Computed values

Crystal	Case	Functional	Remark	Result
cluster of 5 Ag atoms on the bare MgO(100) surface	lowest-energy structure lying parallel to the surface	r2SCAN+rVV10	-	shortest Ag-Ag bond length in the cluster 2.68 Å; d_min(O_surf) 2.49 Å; Bader net charge on the supported cluster (positive = electron-deficient) -0.28 e; cluster-projected net spin moment, Hirshfeld scheme 0.8 μB; cluster–substrate binding energy excluding the relaxation of the detached cluster (positive = bound) 2.13 eV
cluster of 2 Ag atoms on a MoS2 monolayer	lowest-energy structure lying parallel to the surface	r2SCAN+rVV10	-	shortest Ag-Ag bond length in the cluster 2.60 Å; d_min(S_surf) 2.66 Å; Bader net charge on the supported cluster (positive = electron-deficient) 0.30 e; cluster-projected net spin moment, Hirshfeld scheme 0.0 μB; cluster–substrate binding energy excluding the relaxation of the detached cluster (positive = bound) 0.99 eV
a 3-atom Ag cluster on W(110)	lowest heaped or upright form	r2SCAN+rVV10	the heaped form may be barely stable, or a saddle	shortest Ag-Ag bond length in the cluster 2.66 Å; d_min(W_surf) 2.70 Å; Bader net charge on the supported cluster (positive = electron-deficient) -0.42 e; cluster-projected net spin moment, Hirshfeld scheme 0.0 μB; cluster–substrate binding energy excluding the relaxation of the detached cluster (positive = bound) 5.46 eV
Ag4 cluster adsorbed on the bare TiN(111) surface with Ti termination	lowest-energy 3D or upright configuration	DFT-PBEsol	the program warned about an electronic state; the slab's magnetism may be an artefact	shortest Ag-Ag bond length in the cluster 2.73 Å; d_min(Ti_surf) 2.74 Å; Bader net charge on the supported cluster (positive = electron-deficient) -1.79 e; cluster-projected net spin moment, Hirshfeld scheme 0.0 μB; cluster–substrate binding energy excluding the relaxation of the detached cluster (positive = bound) 8.05 eV
Ir(111)-supported Ag5 cluster	lowest-energy 3D or upright configuration	r2SCAN+rVV10	-	shortest Ag-Ag bond length in the cluster 2.76 Å; d_min(Ir_surf) 2.75 Å; Bader net charge on the supported cluster (positive = electron-deficient) 0.56 e; cluster-projected net spin moment, Hirshfeld scheme 0.0 μB; cluster–substrate binding energy excluding the relaxation of the detached cluster (positive = bound) 8.78 eV
cluster of 2 Ag atoms on a WS2 monolayer	lowest-energy 3D or upright configuration	r2SCAN+rVV10	-	shortest Ag-Ag bond length in the cluster 2.54 Å; d_min(S_surf) 2.51 Å; Bader net charge on the supported cluster (positive = electron-deficient) 0.05 e; cluster-projected net spin moment, Hirshfeld scheme 0.0 μB; cluster–substrate binding energy excluding the relaxation of the detached cluster (positive = bound) 0.78 eV
Co(0001)-supported Ag2 cluster	lowest-energy structure lying parallel to the surface	RPBE	-	shortest Ag-Ag bond length in the cluster 2.94 Å; d_min(Co_surf) 2.67 Å; Bader net charge on the supported cluster (positive = electron-deficient) -0.05 e; cluster-projected net spin moment, Hirshfeld scheme 0.0 μB; cluster–substrate binding energy excluding the relaxation of the detached cluster (positive = bound) 2.59 eV
Ag_2 on one layer of hexagonal BN (h-BN)	lowest-energy structure lying parallel to the surface	r2SCAN+rVV10	-	shortest Ag-Ag bond length in the cluster 2.54 Å; d_min(B_surf) 2.79 Å; Bader net charge on the supported cluster (positive = electron-deficient) 0.02 e; cluster-projected net spin moment, Hirshfeld scheme 0.0 μB; cluster–substrate binding energy excluding the relaxation of the detached cluster (positive = bound) 0.46 eV
a 5-atom Ag cluster on Ru(0001)	lowest flat-lying form	r2SCAN+rVV10	the program warned about an electronic state	shortest Ag-Ag bond length in the cluster 2.82 Å; d_min(Ru_surf) 2.72 Å; Bader net charge on the supported cluster (positive = electron-deficient) -0.04 e; cluster-projected net spin moment, Hirshfeld scheme 0.0 μB; cluster–substrate binding energy excluding the relaxation of the detached cluster (positive = bound) 9.26 eV
5-atom Ag cluster on CH3-terminated Si(111), with one CH3 per top-layer Si atom	lowest-energy structure lying parallel to the surface	r2SCAN+rVV10	the program warned about an electronic state	shortest Ag-Ag bond length in the cluster 2.65 Å; d_min(H_surf) 2.68 Å; Bader net charge on the supported cluster (positive = electron-deficient) 0.05 e; cluster-projected net spin moment, Hirshfeld scheme 0.8 μB; cluster–substrate binding energy excluding the relaxation of the detached cluster (positive = bound) 0.81 eV
Ag_5 on α-cristobalite SiO2(101) with 4.9 F/nm²	lowest-energy structure lying parallel to the surface	r2SCAN+rVV10	the program warned about an electronic state	shortest Ag-Ag bond length in the cluster 2.67 Å; d_min(F_surf) 2.77 Å; Bader net charge on the supported cluster (positive = electron-deficient) 0.15 e; cluster-projected net spin moment, Hirshfeld scheme 0.7 μB; cluster–substrate binding energy excluding the relaxation of the detached cluster (positive = bound) 0.75 eV
clean Ta-terminated θ-TaN(0001) surface with an adsorbed Ag_3 cluster	lowest-energy 3D or upright configuration	DFT-PBEsol	the heaped form may be barely stable, or a saddle	shortest Ag-Ag bond length in the cluster 2.65 Å; d_min(Ta_surf) 2.75 Å; Bader net charge on the supported cluster (positive = electron-deficient) -0.83 e; cluster-projected net spin moment, Hirshfeld scheme 0.0 μB; cluster–substrate binding energy excluding the relaxation of the detached cluster (positive = bound) 5.70 eV
6-atom Ag cluster on bare β-Mo2N(001)	lowest-energy 3D or upright configuration	DFT-PBEsol	-	shortest Ag-Ag bond length in the cluster 2.67 Å; d_min(N_surf) 2.30 Å; Bader net charge on the supported cluster (positive = electron-deficient) -0.93 e; cluster-projected net spin moment, Hirshfeld scheme 0.0 μB; cluster–substrate binding energy excluding the relaxation of the detached cluster (positive = bound) 8.74 eV
cluster of 5 Ag atoms on the bare TaC(100) surface	lowest-energy 3D or upright configuration	r2SCAN+rVV10	-	shortest Ag-Ag bond length in the cluster 2.69 Å; d_min(C_surf) 2.45 Å; Bader net charge on the supported cluster (positive = electron-deficient) -0.28 e; cluster-projected net spin moment, Hirshfeld scheme 0.0 μB; cluster–substrate binding energy excluding the relaxation of the detached cluster (positive = bound) 6.08 eV
Ag_n cluster (n = 2) adsorbed on a 1T-phase HfS2 monolayer	lowest-energy structure lying parallel to the surface	r2SCAN+rVV10	-	shortest Ag-Ag bond length in the cluster 2.68 Å; d_min(S_surf) 2.54 Å; Bader net charge on the supported cluster (positive = electron-deficient) 0.61 e; cluster-projected net spin moment, Hirshfeld scheme 0.7 μB; cluster–substrate binding energy excluding the relaxation of the detached cluster (positive = bound) 1.22 eV
Ag3 cluster adsorbed on the bare WC(0001) surface with W termination	lowest-energy structure lying parallel to the surface	r2SCAN+rVV10	-	shortest Ag-Ag bond length in the cluster 2.84 Å; d_min(W_surf) 2.74 Å; Bader net charge on the supported cluster (positive = electron-deficient) -0.69 e; cluster-projected net spin moment, Hirshfeld scheme 0.0 μB; cluster–substrate binding energy excluding the relaxation of the detached cluster (positive = bound) 6.65 eV
cluster of 5 Ag atoms on the bare GaAs(110) surface	lowest-energy structure lying parallel to the surface	r2SCAN+rVV10	the flat form isn't level	shortest Ag-Ag bond length in the cluster 2.70 Å; d_min(Ga_surf) 2.54 Å; Bader net charge on the supported cluster (positive = electron-deficient) 0.28 e; cluster-projected net spin moment, Hirshfeld scheme 0.2 μB; cluster–substrate binding energy excluding the relaxation of the detached cluster (positive = bound) 6.75 eV
cluster of 2 Ag atoms on the bare InP(110) surface	lowest-energy structure lying parallel to the surface	r2SCAN+rVV10	-	shortest Ag-Ag bond length in the cluster 2.66 Å; d_min(P_surf) 2.45 Å; Bader net charge on the supported cluster (positive = electron-deficient) 0.11 e; cluster-projected net spin moment, Hirshfeld scheme 0.0 μB; cluster–substrate binding energy excluding the relaxation of the detached cluster (positive = bound) 3.21 eV
cluster of 5 Ag atoms on the bare GaN(10-10) surface	lowest-energy 3D or upright configuration	r2SCAN+rVV10	-	shortest Ag-Ag bond length in the cluster 2.64 Å; d_min(N_surf) 2.15 Å; Bader net charge on the supported cluster (positive = electron-deficient) 0.34 e; cluster-projected net spin moment, Hirshfeld scheme 0.3 μB; cluster–substrate binding energy excluding the relaxation of the detached cluster (positive = bound) 5.89 eV
Ag_n cluster (n = 3) on a clean wurtzite ZnO(10-10) slab	lowest-energy 3D or upright configuration	r2SCAN+rVV10	-	shortest Ag-Ag bond length in the cluster 2.62 Å; d_min(O_surf) 2.24 Å; Bader net charge on the supported cluster (positive = electron-deficient) 0.57 e; cluster-projected net spin moment, Hirshfeld scheme 0.1 μB; cluster–substrate binding energy excluding the relaxation of the detached cluster (positive = bound) 2.96 eV
Al(111)-supported Ag6 cluster	lowest-energy structure lying parallel to the surface	r2SCAN+rVV10	-	shortest Ag-Ag bond length in the cluster 2.80 Å; d_min(Al_surf) 2.63 Å; cluster-projected net spin moment, Hirshfeld scheme 0.0 μB; cluster–substrate binding energy excluding the relaxation of the detached cluster (positive = bound) 7.66 eV